{"compound": "lithium metatantalate", "space_group": "R3c", "system": "LiNbO3-type, uniaxial strain perpendicular to (0001), lateral lattice parameters fixed", "method": "DFT (r2SCAN)", "remark": "past the first instability in r2SCAN", "Ta-O bond length (most elongated bond of this type) under a tensile strain of 18.8% [Å]": 2.396, "Ta-O bond length (most elongated bond of this type) under a tensile strain of 19.1% [Å]": 2.403, "Ta-O bond length (most elongated bond of this type) under a tensile strain of 19.5% [Å]": 2.412, "Ta-O bond length (most elongated bond of this type) under a tensile strain of 21% [Å]": 2.450}